Computed values

ωB97M-V/SMD//B3LYP-D4 run on cleavage of the Ge–O bond by H2O2 (O–O bond retained) in water for the GeCl(OH)2-OGeH3 cluster model of GeO2, 3 further explicit waters, etchant at 1 mol/L, associative path (remark: this method missed its lab check) finished: in vacuo electronic energy contribution to the free energy of activation at 25 °C = -36.7 kJ/mol, continuum solvation correction ΔΔG_solv to the free-energy barrier at 25 °C = 28.3 kJ/mol, ΔZPE‡ at 25 °C = 4.2 kJ/mol, finite-temperature enthalpy correction to the Gibbs free energy barrier (without ZPVE) at 25 °C = -0.2 kJ/mol, entropic contribution (−TΔS‡) to the Gibbs free energy of activation at 25 °C = 53.2 kJ/mol
rev-vdW-DF2 on r2SCAN+rVV10 geometries run on one Al atom on free-standing monolayer h-BN with a single B vacancy, at 2% biaxial tension (remark: the same calculation in r2SCAN+rVV10 missed its lab check) finished: binding energy at the global-minimum site with respect to the free atom, positive if bound = 11.05 eV, energy of the lowest-energy site referenced to the adatom on the pristine sheet = -10.70 eV
r2SCAN ΔSCF on r2SCAN+rVV10 geometries run on hydroxylated α-Al2O3(0001) surface with 15.3 bridging OH groups per nm², surface O atom (bonded to H and Al, and to Al of the adsorbate; donating 2 H bonds to O; 0.2 Å above the adsorbate-free surface's top heavy atom) beside the adsorbed product of the step O-H* + O-AlEt2* → (O)2AlEt* + C2H6 (earlier: AlEt3 monomer binds at O-H and loses Et as C2H6), coverage 0.73 per nm² (remark: its lab check passed, but had no case like this; the product may have lower forms) finished: O 1s XPS binding energy referred to the vacuum level of the surface before adsorption and calibrated to a single measured peak = 536.27 eV, O 1s relative binding energy (substrate line set to zero) = 2.03 eV, O 1s initial-state shift vs. the substrate line = 1.42 eV, final-state term of ΔEB(O 1s) relative to the substrate peak = 0.61 eV
optB86b-vdW run on an antiparallel bilayer of HfSe2 on ZrSe2 in AbC CbA stacking, sites lettered from the bottom, anions in capitals, strained to a common lattice (remark: not checked against measurements; sensitive to the choice of valence shells) finished: energy difference relative to the AbC AcB stacking configuration = 70.21 meV per unit cell, interlayer distance between facing atomic planes = 3.597 Å
r²SCAN run on amorphous Ga2O3, O atom (neighbours Ga at 1.81 Å (which has 4 O), Ga at 1.81 Å (4 O); 2.89 Å from the defect) at an O vacancy (charge 0; the missing O was bonded to 3 Ga; nearest metals Ga at 1.4 Å, Ga at 1.5 Å, Ga at 2.3 Å, Ga at 3.2 Å and Ga at 3.6 Å) (remark: such values missed their lab check; a learned potential made the glass) finished: electric quadrupole coupling constant C_Q of the O-17 nucleus = 5.23 MHz, quadrupolar asymmetry parameter ηQ = 0.75
harmonic transition-state theory on RPBE//rev-vdW-DF2 run on decomposition of Mo(CO)2* to Mo(CO)* + CO* on the Si-terminated (10-11) facet of hexagonal-phase MoSi2 (remark: only an estimate, as no saddle converged) finished: base-10 logarithm of the per-site reverse rate constant in s⁻¹ at 300 °C and unit coverages = 10.2
r²SCAN run on In-Ga-Zn oxide (amorphous, 4:2:3 metal atomic ratio), In atom (bonded to 5 O; 3.39 Å from the defect) at interstitial H (charge +1; as a hydroxyl; nearest metals Zn at 2.4 Å, In at 2.4 Å, In at 2.7 Å, In at 2.8 Å and In at 3.0 Å) (remark: such values missed their lab check, which had only other elements; a learned potential made the glass) finished: ¹¹⁵In quadrupolar coupling constant C_Q = -96 MHz, quadrupolar asymmetry parameter ηQ = 0.86
harmonic transition-state theory on r2SCAN+rVV10//rev-vdW-DF2 run on the reaction acac* + H2O* → Hacac* + OH* on Mo(111), Hacac: acetylacetone (enol), acac: acetylacetonate (remark: the same calculation in rev-vdW-DF2 missed its lab check on barriers) finished: lg(kf/s⁻¹) at 200 °C, site-normalised, unit coverages = 10.7, lg(kf/s⁻¹) at 300 °C, site-normalised, unit coverages = 10.9, lg(kf/s⁻¹) at 400 °C, site-normalised, unit coverages = 11.1, base-10 logarithm of the per-site reverse rate constant in s⁻¹ at 300 °C and unit coverages = 11.7
HSE06 on r2SCAN+rVV10 geometries run on polar Pca2₁ phase of ZrO2 doped with N on 6.25% of anion sites and compensated by vacancies on 3.12% of O sites, stress-free, Zr32O58N4 cell, uniform polarization reversal through the tetragonal structure (remark: not checked against measurements; the polar phase is strongly distorted; a more distorted form of the stress-free polar phase is lower; the reversed state isn't stable) finished: barrier to the t-phase = 12.2 meV per formula unit
transition-state theory on r2SCAN+rVV10 run on bare W(110), HfCl4 adsorbed on a full inhibitor layer of butanoic acid (bound by nPrCOOH → C4H7O* + O* + ½ H2; 4.0 per nm²), 1.48 nm² cell (remark: not checked against measurements; with estimated vibrations) finished: Arrhenius activation energy Ea,des for desorption of the intact molecule, T = 250 °C = 1.26 eV, log10(A_des / s⁻¹) for molecular desorption at 250 °C = 17.8, base-10 logarithm of the rate constant for desorption of the intact molecule in s⁻¹ at 150 °C = 2.8, base-10 logarithm of the rate constant for desorption of the intact molecule in s⁻¹ at 250 °C = 5.7, base-10 logarithm of the rate constant for desorption of the intact molecule in s⁻¹ at 350 °C = 7.6
r2SCAN+rVV10 run on adatom on Co(0001), reaction Co* + 2 Hacac(g) → Co(acac)2(g) + H2(g) at the added Co atom (originally bonded to 3 Co), 1.31 nm² cell (remark: not checked against measurements; another spin state is close in energy) finished: overall ΔE per removed atom = -0.52 eV
optB88-vdW//rev-vdW-DF2 run on reaction AlH2(Cp)* → AlH2* + (Cp)* on Al-terminated θ-CuAl2(001) (remark: this method puts whole depositions too far uphill) finished: reaction energy for separately adsorbed reactants and products = -0.13 eV
RPBE//rev-vdW-DF2 run on reaction RuCp2* + H* → Ru(Cp)* + CpH* on Ru(0001) (remark: the path may rise further; only an estimate, as no saddle converged) finished: activation barrier with respect to the separately adsorbed reactants = 0.69 eV
ωB97M-V//ωB97X-D3(BJ) run on the gas-phase ion-pair formation e⁻ + ScHCl2 → ScHCl⁺ + Cl⁻ + e⁻ (remark: not checked against measurements) finished: thermochemical threshold Eth(0 K) = 8.53 eV
r2SCAN+rVV10 run on single Cu adatom on freestanding single-layer h-BN with an B-centred tetravacancy (central B and its three neighbours removed), where it lands finished: Bader partial charge of copper = 0.20 e, Hirshfeld atomic spin moment, Cu = 0.14 μ_B, total magnetisation = 1 μ_B, minimum Cu–B separation = 2.04 Å
DFT-LDA run on wurtzite Al0.67Sc0.33N with Gd on 4.17% of the cation sites, stress-free, one quasi-random Al30Sc16Gd2N48 cell (remark: not checked against measurements) finished: a-axis lattice parameter = 3.280 Å, c-axis length = 4.926 Å
r2SCAN+rVV10 run on Al,Ta-codoped polar orthorhombic HfO2 (Pca2₁) with 6.25% Al and 6.25% Ta on the cation sites, stress-free, one quasi-random Hf28Al2Ta2O64 cell, single domain, axis 1 the long one and 3 along the polarization as counted from fluorite (remark: not checked against measurements) finished: piezoelectric modulus e33 = -1.57 C/m², piezoelectric modulus e31 = -2.39 C/m², piezoelectric modulus e32 = -1.68 C/m², piezoelectric modulus e15 = -0.41 C/m², piezoelectric modulus e24 = 0.67 C/m²
r²SCAN run on defect complex of an oxygen vacancy and an added hydrogen atom near the a-Al2O3/a-In3GaZn2O8 heterointerface, 5.2 Å into the amorphous Al2O3 from interface 1 (remark: one site in one model; not checked against measurements) finished: dissociation energy for release of a free H atom, defect charge q = +1 in both initial and final states = 3.93 eV
transition-state theory on HSE06-D3(BJ)//r2SCAN+rVV10 run on α-cristobalite SiO2(101) with 4.9 single silanols per nm², reaction Sn-O-H* + Hf(NMe2)4 → Sn-O-Hf(NMe2)3* + HNMe2 (next cycle's ligand exchange; following O-H* + SnCl4 → O-SnCl3* + HCl and then O-SnCl3* + H2O → O-SnCl2(OH)* + HCl and then O-SnCl2(OH)* + H2O → O-SnCl(OH)2* + HCl and then O-SnCl(OH)2* + H2O → O-Sn(OH)3* + HCl; the grafted Sn is bonded to one O and one OH of the surface), 1.63 nm² cell (remark: r2SCAN+rVV10 missed its lab check on barriers; a lower path may exist; other bonds change too; the products lie above the transition state) finished: log10 k_ads→TS (k in s⁻¹) at 100 °C = 9.6, log10 k_ads→TS (k in s⁻¹) at 200 °C = 10.3, log10 k_ads→TS (k in s⁻¹) at 300 °C = 10.8, log10 k_ads→TS (k in s⁻¹) at 400 °C = 11.1
HSE06 ΔSCF on r2SCAN+rVV10 geometries run on gaseous bis(1-dimethylamino-2-methyl-2-propoxo)germanium (Ge(dmamp)2), O atom (bonded to C and Ge; O-C 1.41 Å, O-Ge 1.88 Å), isolated molecule finished: binding energy Eb of the oxygen 1s level with respect to the vacuum level on a scale anchored to one measured peak = 535.52 eV, shift in O 1s core ionisation energy relative to oxygen attached to 2 H in H2O gas = -4.38 eV
harmonic transition-state theory on rev-vdW-DF2 run on the reaction Si2Cl6* → 2 SiCl3* on Si-terminated NbSi2(10-12) (remark: this method missed its lab check on barriers; the path may rise further; only an estimate, as no saddle converged) finished: log10 k_fwd (s⁻¹) at 200 °C = 8.9, log10 k_fwd (s⁻¹) at 300 °C = 9.5, log10 k_fwd (s⁻¹) at 400 °C = 9.8, base-10 logarithm of the per-site reverse rate constant in s⁻¹ at 300 °C and unit coverages = -2.6, base-10 logarithm of the reactive sticking coefficient at 300 °C = -3.4
harmonic transition-state theory on rev-vdW-DF2 run on ScCp2Cl* + AlI2* → ScCp2* + AlClI2* on the Al/Sc-terminated Al3Sc(111) surface (remark: this method missed its lab check on barriers) finished: lg(kf/s⁻¹) at 200 °C, site-normalised, unit coverages = 9.3, lg(kf/s⁻¹) at 300 °C, site-normalised, unit coverages = 9.9, lg(kf/s⁻¹) at 400 °C, site-normalised, unit coverages = 10.3, base-10 logarithm of the per-site reverse rate constant in s⁻¹ at 300 °C and unit coverages = 9.8
PBEsol on r2SCAN geometries run on single interstitial Cu atom in a-GeSe, mean over cells' lowest sites (remark: not checked against measurements; a learned potential made the glass) finished: E(+1/-1) - E_VBM = 0.42 eV
r²SCAN run on 3C-silicon carbide, H_C defect, charge +3 finished: d(H–Si) to the closest Si atom = 1.77 Å, d(H–Si) for the 2nd–4th nearest Si atoms = 2.29 Å